Computed values

Compound & Space group & Functional & Result \\
\hline
RbK3Zn2Sn2 & Pm & r2SCAN+SOC & valence-band spin splitting Δ$_v$ 0.00 meV; SOC-induced conduction-band spin splitting 4 meV \\
C14H20N6O8S2Zn & P-1 & r2SCAN+SOC & valence-band spin splitting Δ$_v$ 0.00 meV; valence-band spin-splitting coefficient α 0.00 eV Å; SOC-induced conduction-band spin splitting 0.00 meV; coefficient α of the linear-in-k spin splitting in the conduction band 0.00 eV Å \\
Li$_2$ScGaBr$_6$ & No. 146 & r2SCAN+SOC & valence-band spin splitting Δ$_v$ 11 meV; valence-band spin-splitting coefficient α 0.10 eV Å; SOC-induced conduction-band spin splitting 8 meV; coefficient α of the linear-in-k spin splitting in the conduction band 0.06 eV Å \\
NaScW$_2$O$_8$ & No. 13 & r2SCAN+SOC & valence-band spin splitting Δ$_v$ 0.00 meV; valence-band spin-splitting coefficient α 0.00 eV Å; SOC-induced conduction-band spin splitting 0.00 meV; coefficient α of the linear-in-k spin splitting in the conduction band 0.00 eV Å \\
TlBa2TaO6 & I4/m & r2SCAN+SOC & valence-band spin splitting Δ$_v$ 0.00 meV; valence-band spin-splitting coefficient α 0.00 eV Å; SOC-induced conduction-band spin splitting 0.00 meV; coefficient α of the linear-in-k spin splitting in the conduction band 0.00 eV Å \\
B$_6$O & No. 63 & r2SCAN+SOC & valence-band spin splitting Δ$_v$ 0.00 meV; valence-band spin-splitting coefficient α 0.00 eV Å; SOC-induced conduction-band spin splitting 0.00 meV; coefficient α of the linear-in-k spin splitting in the conduction band 0.00 eV Å \\
C10H10ClN3O2S & P-1 & r2SCAN+SOC & valence-band spin splitting Δ$_v$ 0.00 meV; valence-band spin-splitting coefficient α 0.00 eV Å; SOC-induced conduction-band spin splitting 0.00 meV; coefficient α of the linear-in-k spin splitting in the conduction band 0.00 eV Å \\
LiAlO2 & P41212 & r2SCAN+SOC & valence-band spin splitting Δ$_v$ 0.00 meV; SOC-induced conduction-band spin splitting 0.00 meV \\